DFT results

formula  space group  system  method  c [Å]  density ρ [g/cm^3]  mean nearest-neighbour (NN) spacing [Å]  shortest bond length from Sb to its first coordination sphere [Å]  longest Sb bond length in the first coordination shell [Å]  strain perpendicular to the (100) plane [%]
Ca4AsSbO  I4mm, #107  +0.8% biaxial strain in the (100) plane  HSE06  16.29  3.583  2.631  3.224  3.338  -0.379